First-principles data

PBEsol run on La/Ta co-doped tetragonal HfO2 (P42/nmc) with 6.25% La and 6.25% Ta on the cation sites, epitaxially strained to the (001) plane of the polar phase at -2% biaxial strain, in its own lowest-energy orientation, single Hf28La2Ta2O64 SQS (remark: the same calculation in r2SCAN+rVV10 missed its lab check; the tetragonal cell is distorted, and is tetragonal only on average) finished: total energy relative to the ferroelectric orthorhombic (Pca2_1) film = 19.1 meV per formula unit
DD-r2SCAN run on zinc-blende GaAs in F-43m, Be on Ga's site next to a vacancy of Ga, net spin 0 μB at charge 0 and 1 μB at charge -1, in a metastable form at charge -1 (remark: the same atoms are lower as another defect; the spin is unsure; may be a broken-symmetry spin state; from an extrapolated curve; such barriers missed their lab check, and real ones can be far lower) finished: Eb (Marcus), electron capture, q = 0 = 0.84 eV, classical thermal barrier for hole capture from the 1D configuration-coordinate model, starting charge state -1 = 0.07 eV, Marcus hole-capture barrier, q = -1 = 0.03 eV
r2SCAN+rVV10 run on pristine Ru(0001) slab, band of the C-H stretch of CH3 bonded to N (the highest in wavenumber of 4 such; 2 modes per cell) at the reacting site after the step Ti(NMe2)4 → Ti(NMe2)3* + NMe2*, cell area 1.0 nm² (remark: not checked against measurements; the product may have lower forms) finished: IIR per cell (E ⊥ surface) = 1.1 km/mol
r2SCAN + transition-state theory with a kT/h prefactor run on Ga dangling bond with two As and one O back-bond near the Al2O3/cation-terminated In0.5Ga0.5As(001) interface, 0.5 Å into the In0.5Ga0.5As from interface 1, the upper cation-terminated (001) face of In0.5Ga0.5As against Al2O3, total charge 0, reaction: Ga-H → H in one of that atom's back bonds (remark: one path at one site in one model; the bonds that change differ from those named; not checked against measurements) finished: log10 of the forward rate constant (s⁻¹) from the ZPE-corrected barrier at 125 °C = -3.2, log10 of the forward rate constant (s⁻¹) from the ZPE-corrected barrier at 400 °C = 3.6
LC-ωPBE-D3(BJ)/SMD//B3LYP-D4 run on the aqueous cleavage of the Si-O bond of Si(OSiH3)F2-OSiH3 (a cluster model of SiO2) by water, 1 further explicit water, in pure water, an alternative to the lowest path found, associative path (remark: this method missed its lab check) finished: Gibbs free energy barrier at 25 °C (largest rise from the reactants or any preceding minimum) = 74.0 kJ mol⁻¹
r2SCAN with half a core hole run on amorphous In-Ga oxide (In:Ga = 1:1), O atom (neighbours Ga at 1.90 Å (which has 3 O), In at 2.10 Å (6 O), In at 2.17 Å (6 O); 2.13 Å from the defect) at an O vacancy (charge 0; the missing O was bonded to 1 In and 2 Ga; nearest metals Ga at 1.5 Å, Ga at 1.7 Å, In at 2.3 Å, In at 3.5 Å and In at 3.6 Å), 1 eV broadening, energy scale calibrated to ZnO's measured peak (remark: not checked against measurements; a learned potential made the glass) finished: O K-edge XAS peak cross-section (1st of 4 peaks) = 0.88 Mb, X-ray absorption cross-section σ at the 2nd of 4 O K-edge peaks = 0.81 Mb, O K-edge XAS peak height (absolute cross section, 3rd of 4 peaks) = 0.98 Mb, oxygen K-edge X-ray absorption cross section at peak 4 of 4 = 0.39 Mb
transition-state theory on r2SCAN+rVV10 run on (110) ZnF2 with one additional ZnF2 unit, ligand transfer F* + AlCl(CH3)2 → CH3* + AlFCl(CH3), which hands CH3 to the added Zn atom (originally bonded to 5 F), 1.65 nm² surface cell (remark: this method missed its lab check on barriers; a higher saddle may lie on the way; a surface atom is also pulled from its site; the products lie above the transition state) finished: log10 of the unimolecular rate constant in s⁻¹ at 150 °C, adsorbed state to transition state = 7.9, log10 of the unimolecular rate constant in s⁻¹ at 250 °C, adsorbed state to transition state = 8.8, log10 of the unimolecular rate constant in s⁻¹ at 350 °C, adsorbed state to transition state = 9.5
r2SCAN run on amorphous Ga2O3, Ga atom (bonded to 4 O; to 5 O without the defect; 2.10 Å from the defect) at an O vacancy (charge 0; the missing O was bonded to 3 Ga; nearest metals Ga at 2.1 Å, Ga at 2.1 Å, Ga at 2.3 Å, Ga at 3.0 Å and Ga at 3.2 Å) (remark: not checked against measurements; a learned potential made the glass; with the core hole its sign may differ) finished: initial-state gallium 1s core-electron binding energy minus its mean value in the film without defects = 0.19 eV, initial-state Ga 1s core-level binding energy shift relative to the same atom in the defect-free structure = 0.44 eV
r2SCAN run on MoSi2 in I4/mmm, no. 139, Cl(i), lowest-energy site, Cl coordinated by 2 Mo and 6 Si (remark: rough, from a coarse k-mesh) finished: relaxation volume = 25.1 Å³
HSE06 run on Si2N2O in Cmc21, F on O's site next to F on O's site, in its lowest form at each charge (remark: the pair may not be bound; not checked against measurements) finished: ΔE_form at ε_vol = -1.5% (hydrostatic), q = +2, EF at VBM = -26 meV, ΔE_form at ε_vol = +1.5% (hydrostatic), q = +2, EF at VBM = 0 meV, formation energy at -2% (001) biaxial strain relative to the unstrained crystal, charge state +2, Fermi level at the valence band maximum = -218 meV, formation energy at +2% (001) biaxial strain relative to the unstrained crystal, charge state +2, Fermi level at the valence band maximum = -12 meV, formation energy change ΔE_form at the VBM for defect charge +2 (uniaxial stress ∥ [100], -1% strain) = -101 meV, formation energy change ΔE_form at the VBM for defect charge +2 (uniaxial stress ∥ [100], +1% strain) = 91 meV
r2SCAN run on non-crystalline Ga-Zn oxide of metal composition Ga:Zn = 1:1, O atom (bonded to 1 Ga and 3 Zn; to 3 Zn without the defect; 3.10 Å from the defect) at an O vacancy holding two H (charge +2; as one H on metal and a hydroxyl; the missing O was bonded to 2 Ga and 1 Zn; nearest metals Zn at 1.7 Å, Ga at 1.8 Å, Ga at 3.0 Å, Ga at 3.1 Å and Ga at 3.6 Å) (remark: not checked against measurements; a learned potential made the glass; includes a lasting rearrangement of the glass; without the cell's charged background, about 0.2 eV higher per unit of positive charge; with the core hole its sign may differ) finished: initial-state oxygen 1s core-electron binding energy minus its mean value in the film without defects = 0.62 eV, initial-state O 1s core-level binding energy shift relative to the same atom in the defect-free structure = 1.14 eV
HSE06 run on theta-Al2O3, Si(Al), charge 0, spin 1/2, on the Al site with 4 O at a mean 1.77 Å, about C1 symmetry, nucleus: Al with 6 O at 1.86 to 2.00 Å, 3.29 Å from the atom with the most spin (remark: this charge is never the stable one; the isotropic part lacks core polarization) finished: ²⁷Al Fermi contact coupling A_iso = 47.5 MHz, ²⁷Al dipolar hyperfine coupling b (A∥ = a_iso + 2b) = 2.22 MHz
r2SCAN run on a-In–Ga–Zn–O with cation ratio In:Ga:Zn = 1:4:1, O atom (bonded to 1 In, 1 Ga and 1 Zn; 3.28 Å from the defect) at an O vacancy holding one H (charge -1; as H on metal; the missing O was bonded to 1 In, 1 Ga and 1 Zn; nearest metals Ga at 1.5 Å, In at 1.8 Å, Zn at 2.3 Å, In at 3.4 Å and Ga at 3.6 Å) (remark: not checked against measurements; a learned potential made the glass; metals trap two of the electrons, and in HSE06 such forms are almost never as stable as charge +1; without the cell's charged background, about 0.2 eV higher per unit of positive charge; with the core hole its sign may differ) finished: initial-state oxygen 1s core-electron binding energy minus its mean value in the film without defects = -0.48 eV, initial-state O 1s core-level binding energy shift relative to the same atom in the defect-free structure = 0.02 eV
DD-PBE0 on HSE06 geometries run on Si, Se(Si)-O(i), charge +1, spin 1/2, about Cs symmetry, nucleus: Si with 4 Si at 2.35 to 2.36 Å, 3.7 Å from the atom with the most spin, mean of 2 alike (remark: probably depends on the cell's size) finished: ∫(ρ↑ − ρ↓) dV over the atom's Voronoi cell = 0.014 electrons
ωB97M-V/SMD//B3LYP-D4 run on the aqueous cleavage of the Si-O bond of Si(OSiH3)(OH)2-OH (a cluster model of SiO2) by water (helped by H3PO4), 3 further explicit waters, etchant at 1 mol/L, associative path (remark: this method missed its lab check) finished: Gibbs free energy barrier at 25 °C (largest rise from the reactants or any preceding minimum) = 80.1 kJ mol⁻¹, per-bond log10 TST rate (rate in s⁻¹) for 1 M etchant at T = 25 °C = -1.2, log10 of the dilute-limit bimolecular TST rate constant per bond in M⁻¹ s⁻¹ at 25 °C = -1.2
LAK with a full core hole on r2SCAN geometries run on non-crystalline Ga-Zn oxide of metal composition Ga:Zn = 5:1, O atom (of those within 4 Å) whose 1s level changes most at an O vacancy (charge 0) (remark: such values missed their lab check; a learned potential made the glass; some sites include a lasting rearrangement of the glass) finished: O K-edge XAS onset energy averaged over 32 sites (at a cross section of 0.25 Mb, broadened by 1 eV, aligned to the experimental ZnO peak) = 532.27 eV, 32-site minimum of the O K-shell photoabsorption threshold Eth (0.25 Mb crossing, 1 eV smearing, calibrated to the experimental ZnO peak position) = 531.44 eV, onset energy E_onset of the O K absorption edge at 0.25 Mb (largest of 32 site values, 1 eV broadening, calibrated against the measured ZnO peak) = 533.19 eV, spread (1 s.d.) of the X-ray absorption onset at the oxygen K edge among 32 sites = 0.46 eV, mean O K-edge absorption onset over the 3 sites bonded to 2 Ga (cross-section threshold 0.25 Mb, 1 eV broadening, calibrated to the measured ZnO peak) = 531.60 eV, mean E_onset at the O K edge (14 sites bonded to 2 Ga + 1 Zn, threshold 0.25 Mb, broadening 1 eV, calibrated to expt. ZnO peak) = 532.29 eV
HSE06 run on GaP, N(P)-S(P), charge 0, spin 1/2, about Cs symmetry, nucleus: Ga with 1 N at 2.03 Å and 3 P at 2.37 to 2.40 Å, 3.33 Å from the atom with the most spin (remark: this charge is never the stable one; the isotropic part lacks core polarization) finished: ⁶⁹Ga principal hyperfine coupling constant (smallest in magnitude) = 321 MHz, intermediate-magnitude principal value of the ⁶⁹Ga hyperfine tensor = 323 MHz, ⁶⁹Ga principal hyperfine coupling constant (largest in magnitude) = 347 MHz
rev-vdW-DF2 run on (101) surface of α-cristobalite SiO2 with 4.9 Q³ silanols/nm², band of the symmetric Ga-O stretch of OH bonded to Ga (mixed with the Ga-O stretch of O bonded to Ga and Si; one mode per cell) at the reacting site before the step Ga-O-H* + HfCl4 → Ga-O-HfCl3* + HCl (earlier: GaMe3 binds at O-H and loses Me as CH4, then H2O replaces the grafted group's Me with OH, releasing CH4 (twice)), cell area 1.6 nm² (remark: such values missed their lab check in r2SCAN+rVV10; less sure, as it couples to atoms that were held) finished: harm. freq. = 570 1/cm
r2SCAN run on Ta at the coincidence interface of Ir(111) with N-terminated TiN(111), one solute atom per 1.02 nm², matched at 16:13 surface cells, rotated by 13.9°, TiN strained by 0.8% and 0.8% (remark: not checked against measurements; an idealized interface, with no sites tried inside the TiN) finished: ΔE_seg^s, bulk Ir substitutional site → Ir fracture surface (negative if segregation is favored) = -0.88 eV
PBEsol run on AlNi in Pm-3m, no. 221, atomic carbon adsorbed on the (110) surface, unreconstructed, with the step along [1-11], on the vicinal (5 4 -1) surface with terraces 10.5 Å wide, one C per 9.9 Å of step, with C at the step, bonded to 1 Ni of the step's foot, 1 Al of the step's edge, 1 Al of the terrace and 1 Al of the step's foot finished: height h above the ideal (unrelaxed) step edge = -0.69 Å, lateral distance from the unrelaxed step edge (positive towards the lower terrace) = 1.86 Å, d_min(C-Ni) = 1.87 Å
r2SCAN run on HfO4Si in I4_1/amd, no. 141, B(Si)-P(Si), Cs geometry, charge q = 0 finished: mean separation of the defect's phosphorus atom from 4 neighbouring oxygen atoms = 1.539 Å, mean separation of the defect's boron atom from 4 neighbouring oxygen atoms = 1.511 Å, total magnetic moment (spin contribution) = 0 μ_B
r2SCAN + T-matrix and Boltzmann transport run on zinc-blende GaSb in F-43m, Y on Ga's site, neutral, Y relaxed off the site, like an interstitial beside a vacancy, 1e20 defects/cm³ (remark: this method missed its lab check) finished: mean phonon-defect scattering rate τ⁻¹ at 0.5 THz from the mass perturbation VM alone = 0.0015 ns⁻¹, mean phonon-defect scattering rate τ⁻¹ at 1 THz from the mass perturbation VM alone = 0.038 ns⁻¹, mean phonon-defect scattering rate τ⁻¹ at 1.5 THz from the mass perturbation VM alone = 0.75 ns⁻¹, mean phonon-defect scattering rate τ⁻¹ at 2 THz from the mass perturbation VM alone = 1.5 ns⁻¹, mean phonon-defect scattering rate τ⁻¹ at 3 THz from the mass perturbation VM alone = 0.17 ns⁻¹
DD-r2SCAN run on rutile O2Ti in P4_2/mnm, no. 136, Tc(Ti), μ_tot(q = +3) = 0 μB, μ_tot(q = +2) = 1 μB (remark: depends on the cell's size; such values missed their lab check) finished: vertical optical emission energy, conduction band to defect, charge +3 before capture = 1.51 eV, vertical defect-to-conduction-band transition energy, initial charge +2 = 3.27 eV
RPBE run on single manganese atom on the (0001) face of hafnium (remark: the same calculation in r2SCAN+rVV10 missed its lab check on metal adatoms; the adatom is metastable, as it's lower once it enters or rearranges the surface; the slab's magnetism may be an artefact) finished: adatom adsorption energy, E_ads = E(slab+atom) − E(slab) − E(atom) = -2.714 eV
LAK with a full core hole on r2SCAN geometries run on a-In–Ga–Zn–O with cation ratio In:Ga:Zn = 2:2:1, O atom (neighbours In at 2.04 Å (which has 5 O), In at 2.09 Å (5 O), Zn at 2.31 Å (6 O), In at 2.37 Å (6 O)), sample 6, generated by quenching, no defect introduced, smeared by 1 eV, energy axis anchored to the peak position measured for ZnO (remark: such values missed their lab check; a learned potential made the glass) finished: E_onset (O K-edge, σ = 0.25 Mb) = 530.95 eV, O K-edge absorption centroid position in the 528–548 eV window = 538.29 eV, oxygen K-edge absorption peak energy (1st of 4 peaks) = 532.0 eV, energy position of oxygen K-edge XANES peak 2 of 4 = 533.8 eV, photon energy at the 3rd of 4 O K-edge absorption maxima = 538.0 eV, E_peak (O K-edge XAS, peak 4 of 4) = 543.5 eV
HSE06 run on monoclinic HfO2, Lu(Hf), charge 0, spin 1/2, about C1 symmetry, nucleus: O with 3 Hf at 2.04 to 2.20 Å, 2.69 Å from the atom with the most spin (remark: a lower, rearranged state exists) finished: smallest-magnitude principal value of the ¹⁷O hyperfine tensor = -0.48 MHz, ¹⁷O principal hyperfine coupling constant (middle by magnitude) = -0.97 MHz, ¹⁷O HFC principal value Aii (greatest in magnitude) = -33.5 MHz, core-polarization contribution to the ¹⁷O isotropic hyperfine coupling constant = 9.19 MHz
HSE06 run on HfO4Zr in Pc, no. 7, Sr(Hf)-Ti(Hf), polar orthorhombic phase, Hf and Zr in alternate (001) planes, charge -1, spin 1/2, about C1 symmetry, nucleus: Hf with 7 O at 2.03 to 2.27 Å, 2.08 Å from the atom with the most spin (remark: this charge is never the stable one) finished: ∫(ρ↑ − ρ↓) dV over the atom's Voronoi cell = -0.014 electrons, site-projected net spin of s character (PAW sphere) = -0.001 electrons, spin-up minus spin-down p occupation in the atom's PAW sphere = -0.001 electrons, d-projected spin magnetization within the atom's PAW sphere = -0.014 electrons
r2SCAN on HSE06 geometries run on MgO in Fm-3m, N on O's site next to Ti on Mg's site, charge +2, spin 1/2, about C2v symmetry, nucleus: O with 1 Ti at 1.98 Å and 5 Mg at 2.14 to 2.28 Å, 2.81 Å from the atom with the most spin, mean of 4 alike (remark: in a test radical the isotropic part was over 25% off the all-electron value) finished: isotropic ¹⁷O hyperfine constant A_iso = -3.41 MHz, uniaxial hyperfine constant b of the oxygen-17 nucleus (A∥ = a + 2b) = -3.98 MHz
rev-vdW-DF2 run on ZrCl2 adsorbed on Al-terminated D023-ZrAl3(110) finished: total net Bader charge summed over the adsorbate atoms = -0.03 e, work function change upon adsorption at one adsorbate per 1.47 nm² = 0.35 eV, highest harmonic wavenumber of the adsorbate = 352 1/cm
B3LYP-D4/C-PCM run on the second intermediate in the aqueous cleavage of the Si-Ge bond of SiH2(GeH3)-GeH3 (a cluster model of SiGe) by HF2⁻, 2 further explicit waters, etchant at 1 mol/L, associative path; at this point: with the bond broken and a new group on the center finished: r(Si–Ge_leaving) = 4.022 Å, length of the new Si-F bond = 1.652 Å, angle between the newly formed bond and the leaving-group bond = 69 deg
r2SCAN+rVV10 run on CrF3(01-12) at its fivefold site, reaction Cr(NMe2)* + F* + Ga(NMe2)3(g) → Cr(NMe2)2* + GaF(NMe2)2(g) at a top Cr atom (originally bonded to 5 F), 1.27 nm² cell (remark: not checked against measurements; a ligand is more a radical than an anion; a state may be metastable; another spin state is close in energy; electrons also move or pair; includes a change of distant moments; its electronic state is in doubt) finished: ligand uptake energy (negative = exothermic) = 0.30 eV
PBEsol on HSE06 geometries run on baddeleyite (O2Zr), La(Zr)-V(O), charge -2, spin 1/2, on the O site with 3 Zr at a mean 2.09 Å, about C1 symmetry, nucleus: O with 4 Zr at 2.15 to 2.25 Å, 2.2 Å from the atom with the most spin finished: isotropic ¹⁷O hyperfine constant A_iso = 0.92 MHz, uniaxial hyperfine constant b of the oxygen-17 nucleus (A∥ = a + 2b) = -3.78 MHz, ¹⁷O quadrupolar coupling constant CQ = 0.24 MHz, ∫(ρ↑ − ρ↓) dV over the atom's Voronoi cell = 0.046 electrons